Crystal; Symmetry; Functional; Minimum Co–F interatomic distance [angstrom]; Minimum Sb–F interatomic distance [angstrom]
CoF8Sb2; C2/m, No. 12; r²SCAN+U+rVV10; 1.97; 1.97